{"formula": "pyridine adsorbed on amorphous InGaZnO4 with 6.9 OH per nm²", "case": "coverage 0.86 per nm², intact", "xc": "r²SCAN+rVV10", "remark": "one small patch, and a learned potential made the glass; the surface is metastable, as it has a lower form; a bond of the surface opens", "d_min(N_ads-Zn_surf) [Å]": 2.08}